Computed values

According to r2SCAN, BaNb2O3(AsO4)2 (R-3m, no. 166) has an atomic volume of 15.6 Å^3/atom.